| Compound | Symmetry | Method | Calculated energy gap [eV] |
|---|---|---|---|
| AgHg2GaS4 | #121 | vdW-DF3-opt2 | 0.00 |